With optB88-vdW, we obtain for neutral antisite Au on the Mg sublattice in MgAuIn in P-62m, hexagonal (27-atom supercell) a density of states within about 0.4 eV of the Fermi level of 0.305 states/eV per atom.
Calculations on L12 TiIr3 in Pm-3m, cubic with DFT (PBEsol) yield a density of states within about 0.4 eV of the Fermi level of 0.721 states/eV per atom.
With DFT (PBEsol), we obtain for Zn substituting for Mg in MgCe2Si2 in P4/mbm (1 in 6) a density of states within about 0.4 eV of the Fermi level of 3.218 states/eV per atom, a net spin moment of the cell of 6.575 μB and a largest spin moment on one atom of 0.494 μB.
Calculations on Sn substituting for Au in Nb3Au2 in I4/mmm (1 in 10) with SG4 yield a density of states within about 0.4 eV of the Fermi level of 0.596 states/eV per atom.
With r2SCAN+SOC, we obtain for Pt2CuAl in Pmmm, orthorhombic a density of states within about 0.4 eV of the Fermi level of 0.241 states/eV per atom.
With SG4, we obtain for neutral antisite Zn on the Ga sublattice in RuPdZnGa in F-43m, cubic (32-atom supercell) a density of states within about 0.4 eV of the Fermi level of 0.419 states/eV per atom.
Calculations on a Zn dopant on an Al site in A15 Mo3Al in Pm-3n, cubic (1 of 8 replaced) with mBEEF yield a density of states within about 0.4 eV of the Fermi level of 0.424 states/eV per atom.
With DFT (r2SCAN), we obtain for a Zn dopant on a Cd site in CdSnAsSb in R3m, rhombohedral (1 of 7 replaced) a density of states within about 0.4 eV of the Fermi level of 0.073 states/eV per atom.